Calculated properties

## CuZn₂GaSe₄ [No. 112]
r2SCAN+rVV10 results
Debye sound velocity: 2.62 km/s
maximum sound velocity over all directions: 4.82 km/s
minimum sound velocity over all directions: 1.85 km/s
longitudinal acoustic impedance of the polycrystalline aggregate: 24.8 MRayl
Cahill–Watson–Pohl κ_L,min at T = 300 K: 0.62 W/(m K)

## UMoB₄ [No. 55]
DFT-r2SCAN results
remark: metallic, and in good metals electrons carry most of the heat
Debye sound velocity: 4.91 km/s
maximum sound velocity over all directions: 7.33 km/s
minimum sound velocity over all directions: 3.85 km/s
longitudinal acoustic impedance of the polycrystalline aggregate: 69.7 MRayl
Cahill–Watson–Pohl κ_L,min at T = 300 K: 1.44 W/(m K)

## Cs₂PbSnI₆ [No. 225]
r2SCAN+rVV10 results
Debye sound velocity: 1.48 km/s
maximum sound velocity over all directions: 3.14 km/s
minimum sound velocity over all directions: 1.03 km/s
longitudinal acoustic impedance of the polycrystalline aggregate: 12.0 MRayl
Cahill–Watson–Pohl κ_L,min at T = 300 K: 0.22 W/(m K)

## Zr₃Al₃C₅ [No. 187]
DFT-PBEsol results
remark: metallic, and in good metals electrons carry most of the heat
Debye sound velocity: 6.02 km/s
maximum sound velocity over all directions: 9.00 km/s
minimum sound velocity over all directions: 5.28 km/s
longitudinal acoustic impedance of the polycrystalline aggregate: 46.3 MRayl
Cahill–Watson–Pohl κ_L,min at T = 300 K: 1.49 W/(m K)

## CdAs₂O₆ (cadmium metaarsenate) [No. 162]
r2SCAN+rVV10 results
Debye sound velocity: 3.76 km/s
maximum sound velocity over all directions: 7.72 km/s
minimum sound velocity over all directions: 2.74 km/s
longitudinal acoustic impedance of the polycrystalline aggregate: 39.2 MRayl
Cahill–Watson–Pohl κ_L,min at T = 300 K: 1.24 W/(m K)

## LuIrIn₅ [No. 123]
DFT-PBE results
remark: metallic, and in good metals electrons carry most of the heat
Debye sound velocity: 1.94 km/s
maximum sound velocity over all directions: 3.60 km/s
minimum sound velocity over all directions: 1.61 km/s
longitudinal acoustic impedance of the polycrystalline aggregate: 32.8 MRayl
Cahill–Watson–Pohl κ_L,min at T = 300 K: 0.45 W/(m K)

## CaZrCoSi [No. 129]
DFT-r2SCAN results
remark: metallic, and in good metals electrons carry most of the heat
Debye sound velocity: 3.23 km/s
maximum sound velocity over all directions: 5.80 km/s
minimum sound velocity over all directions: 2.54 km/s
longitudinal acoustic impedance of the polycrystalline aggregate: 20.0 MRayl
Cahill–Watson–Pohl κ_L,min at T = 300 K: 0.71 W/(m K)